Calculated properties

With DSH, we obtain for the point defect In_{Al} in MgAl2Se4 in P-42m, tetragonal (1 in every 8 substituted) a theoretical maximum bandgap in the neighbourhood of the Fermi energy of 3.492 eV and a theoretical E_LUMO − E_HOMO of 3.492 eV.

With r²SCAN, we obtain for the point defect Fe_{Ag} in wurtzite-stannite Ag2HgSnSe4 (1 in every 8 substituted) an a of 8.503 Å, a lattice constant b of 7.446 Å, a lattice parameter c of 7.068 Å, an average distance from the dopant site to its 4 nearest neighbors of 2.456 Å and a per-atom volume change ΔV/V0 of -0.826 %.

With r2SCAN+D3(BJ)-ATM, we obtain for the point defect Ga_{In} (site 1 of 2) in Pd12In3Sn in P4/mmm, tetragonal (1 in every 6 substituted) a DOS within ~0.4 eV of EF of 0.661 states/eV per atom.

With WC, we obtain for the (010) surface of Ag2CuZn3 in Cmmm, orthorhombic (t_film = 19.0 Å) a work function φ of 4.5 eV.

Calculations on V substituting for Nb in Nb4BSi in P4/mcc (1 in 16) with GGA-PBEsol (remark: doubtful: the cells may differ in a second way, such as a distortion that only some of them made, so their differences needn't come from the stated change) yield a substitution energy E_sub of 0.3 eV.

Calculations on Al5P2Sb3 in R3m with GGA-PBEsol yield a compression modulus of 63 GPa.

With r²SCAN, we obtain for a neutral Se vacancy (site 3 of 6) in Rb2Si2Se5 in C2/c (36-atom cell) a theoretical maximum bandgap in the neighbourhood of the Fermi energy of 2.913 eV and a theoretical E_LUMO − E_HOMO of 2.913 eV.

Calculations on the (110) surface of MgCu2SiS2Se2 in Fmm2, orthorhombic (t_film = 8.3 Å) with r²SCAN yield an electron affinity (EA) of 4.3 eV.